Calculated properties

With PBEsol, we obtain for CsSnGaF6 [P1] (-2.4% uniaxial strain along [001]) a min. optical phonon freq. at Γ (imag. as negative) of 45.93 cm⁻¹.
Calculations on Mg2GeO4 [Imma, orthorhombic] with HSE06 yield a min. optical phonon freq. at Γ (imag. as negative) of 160.0 cm⁻¹.
Calculations on Ti3C2Ge [P63/mmc] (+0.8% biaxial strain in the (0001) plane) with PBEsol yield an electrical resistivity at 300 K of 15.5 μΩ cm. When unstrained Ti3C2Ge (312 MAX phase, P63/mmc) is measured, the resistivity is 28 μΩ cm (300 K).
With r2SCAN, we obtain for In2GaAlAs4 [R3m] a volume per atom of 25.6 Å³/atom.
Calculations on BaSr2CaS4 [Cmmm] with r2SCAN (remark: doubtful) yield a conduction-band effective mass of 0.44 mₑ.
Calculations on CaSr3S3O [P4/mmm, tetragonal] with PBEsol yield a hole effective mass (harmonic mean over directions) of 0.916 mₑ, a G_Hill of 39.30 GPa, a Young's modulus (Voigt–Reuss–Hill average) of 96.57 GPa, an ω_max(Γ) of the simulation cell of 270.2 cm⁻¹, a Hill-averaged Poisson ratio of 0.229 and a polycrystalline longitudinal elastic wave velocity v_l of 5.544 km s⁻¹.
Calculations on NaAuHPS4 [P1] with r2SCAN yield a formation energy per atom of -0.48 eV/atom.
Calculations on AuIrHf4 [P4/mmm, tetragonal] (uniaxial strain ε = +3% along [001]) with r²SCAN-L yield a calculated band gap of 0.00 eV.
With rev-vdW-DF2, we obtain for AgBTe2 [C2/m] an average DOS within approximately ±0.2 eV of the Fermi level of 0.295 states/eV per atom.
Calculations on Sn2GaAuBa [I4mm, tetragonal] with PET-OMat-S (machine-learned potential) yield a min. optical phonon freq. at Γ (imag. as negative) of 46.57 cm⁻¹.
Calculations on SnHf2Se6 [P-3m1, trigonal] ((0001)-plane biaxial strain: +0.5%) with rVV10 yield a min. optical phonon freq. at Γ (imag. as negative) of 17.51 cm⁻¹.
With HSE06+D3(BJ), we obtain for TiYBr2Cl4 [P1, triclinic] a maximum local spin moment of 0.868 μ_B and an energy of mixing ΔE_mix (reference states: YBrCl2 and TiBrCl2, both in space group P1) of 8.801 meV atom⁻¹.
With PET-MAD-S 1.6 (machine-learned potential), we obtain for CuAgPtHf [I-4m2, tetragonal] a K_0 of 162 GPa.
Calculations on MoSi3C4 [P3m1, trigonal] with r2SCAN yield an average DOS within approximately ±0.2 eV of the Fermi level of 0.160 states/eV per atom.
Calculations on Ca2SnSe3 [P-3m1] with HSE06 yield a calculated band gap of 1.88 eV.
Calculations on ZrScS [P4/nmm, tetragonal] with HISS yield a volume per atom of 20.0 Å³/atom.
Calculations on ZnCd5S2Te4 [P3m1, trigonal] with r²SCAN+SOC yield a formation energy per atom of -0.61 eV/atom.
With HSE06, we obtain for InGaAlAs3 [C2221] a conduction-band effective mass of 0.07 mₑ.
Calculations on Mn2CoIn [F-43m] with HSE06 (remark: not the ground state) yield a min. optical phonon freq. at Γ (imag. as negative) of 132.9 cm⁻¹.
With PBEsol, we obtain for ZnCdSe2 [Pmc21, orthorhombic] a volume per atom of 25.1 Å³/atom.
With r2SCAN, we obtain for Mo4W2TaTi [R-3m, rhombohedral] a formation energy per atom of -0.14 eV/atom.
With r2SCAN, we obtain for Al2PBi [I-42d, tetragonal] (uniaxial strain ε = +1.5% along [001]) an avg. transverse strain ε_T of -0.487 %.
Calculations on Cd2MgTe3 [Cc, monoclinic] with PBEsol yield a formation energy per atom of -0.53 eV/atom.
Calculations on NiMgO2 [P4/mmm, tetragonal] with BLYP yield an average DOS within approximately ±0.2 eV of the Fermi level of 0.389 states/eV per atom, an average band velocity magnitude at E_F of 2.612 10⁵ m/s, a spin polarization P close to the Fermi level of -18.19 % and a maximum local spin moment of 1.403 μ_B.
With PBEsol, we obtain for InGaSrS4 [P4/nbm, tetragonal] (remark: without LO-TO splitting) a highest optical phonon frequency at Γ of 370 cm⁻¹.
Calculations on CaHe2SnF6 [Fm-3m, cubic] with PBEsol yield a conduction-band effective mass of 0.94 mₑ.
Calculations on Sn4CoFe [I422, tetragonal] with PBEsol yield an average DOS within approximately ±0.4 eV of the Fermi level of 0.764 states/eV per atom, a spin polarization P close to the Fermi level of -32.41 %, an ω_max(Γ) of the simulation cell of 218.9 cm⁻¹, a maximum local spin moment of 1.354 μ_B and an energy of mixing ΔE_mix (reference states: FeSn2 and CoSn2, both in space group I4/mcm) of 20.36 meV atom⁻¹.
Calculations on W5Ti2 [R-3m, rhombohedral] with PBEsol yield a min. optical phonon freq. at Γ (imag. as negative) of 124.3 cm⁻¹, an e-ph resistivity at room temperature (I ∥ ab) of 11.02 μΩ cm, a ρ_c (phonon-limited, 300 K) of 11.97 μΩ cm, an electron-phonon coupling parameter of 0.350 and an electronic MFP λ_e (T = 300 K) of 7.789 nm.
With r2SCAN, we obtain for Zn2BeCdS4 [P3m1, trigonal] a min. optical phonon freq. at Γ (imag. as negative) of 43.84 cm⁻¹.
With MGGAC, we obtain for GeSi7 [P-4m2, tetragonal] ((001)-plane biaxial strain: +1.5%) a calculated E_g (direct) of 1.102 eV.
With PBEsol, we obtain for Ge4Sn3C [Pm, monoclinic] a volume per atom of 23.7 Å³/atom.
With WC, we obtain for AlGa2N2P [Imm2, orthorhombic] ((100)-plane biaxial strain: +1.5%) a calculated band gap of 0.00 eV.